Calculated properties

diamond cubic elemental silicon (No. 227), zinc interstitial defect, charge +1, spin 1/2, about Td symmetry, nucleus: Si with 4 Si at 2.36 Å, 7.08 Å from the atom with the most spin, mean of 4 alike by HSE (remark: probably depends on the cell's size; the isotropic part lacks core polarization) → principal ²⁹Si hyperfine value (smallest in size) -2.46 MHz, principal ²⁹Si hyperfine value (middle in size) -2.48 MHz, principal ²⁹Si hyperfine value (largest in size) -2.48 MHz
4H-carborundum, interstitial silicon, 4H polytype, charge -1, spin 1/2, about C1 symmetry, nucleus: Si with 4 C at 1.79 to 1.89 Å, 2.82 Å from the atom with the most spin by HSE (remark: this charge is never the stable one; the isotropic part lacks core polarization) → principal ²⁹Si hyperfine value (smallest in size) -16.3 MHz, principal ²⁹Si hyperfine value (middle in size) -16.5 MHz, principal ²⁹Si hyperfine value (largest in size) -22.1 MHz
α-quartz SiO2 (P3221), vacancy of Si, charge -3, spin 1/2, about C1 symmetry, nucleus: Si with 4 O at 1.61 to 1.64 Å, 1.61 Å from the atom with the most spin by HSE (remark: HSE06, which gave the structure, may spread the hole too far; the isotropic part lacks core polarization) → principal ²⁹Si hyperfine value (smallest in size) 34.0 MHz, principal ²⁹Si hyperfine value (middle in size) 38.5 MHz, principal ²⁹Si hyperfine value (largest in size) 40.3 MHz
beta-trisilicon tetranitride, gold interstitial defect, charge 0, spin 1/2, about C3h symmetry, nucleus: Si with 4 N at 1.72 to 1.75 Å, 3.09 Å from the atom with the most spin, mean of 6 alike by HSE (remark: the isotropic part lacks core polarization) → principal ²⁹Si hyperfine value (smallest in size) -0.22 MHz, principal ²⁹Si hyperfine value (middle in size) -0.33 MHz, principal ²⁹Si hyperfine value (largest in size) -1.91 MHz
orthorhombic disilicon dinitride oxide (No. 36), vacant nitrogen site, charge 0, spin 1/2, about C1 symmetry, nucleus: Si with 1 O at 1.65 Å and 2 N at 1.77 Å, 2.77 Å from the atom with the most spin by HSE (remark: a lower, rearranged state exists; the state is in doubt; the isotropic part lacks core polarization) → principal ²⁹Si hyperfine value (smallest in size) 40.9 MHz, principal ²⁹Si hyperfine value (middle in size) 63.0 MHz, principal ²⁹Si hyperfine value (largest in size) 70.5 MHz
tetragonal hafnium(IV) silicate (No. 141), silicon antisite on the hafnium site, charge +2, spin 1, about C1 symmetry, nucleus: Si with 5 O at 1.70 to 1.91 Å and 1 Si at 2.52 Å, part of the defect, 2.68 Å from the atom with the most spin by HSE (remark: a lower, rearranged state exists; the isotropic part lacks core polarization) → principal ²⁹Si hyperfine value (smallest in size) 0.12 MHz, principal ²⁹Si hyperfine value (middle in size) 0.76 MHz, principal ²⁹Si hyperfine value (largest in size) 1.05 MHz
zinc-blende SiGe, vacant silicon site, an ordered alloy, charge +1, spin 1/2, about C3v symmetry, nucleus: Si with 4 Ge at 2.40 Å, 4.68 Å from the atom with the most spin, mean of 3 alike by HSE (remark: sensitive to the k-mesh; the isotropic part lacks core polarization) → principal ²⁹Si hyperfine value (smallest in size) 2.34 MHz, principal ²⁹Si hyperfine value (middle in size) 3.09 MHz, principal ²⁹Si hyperfine value (largest in size) 3.41 MHz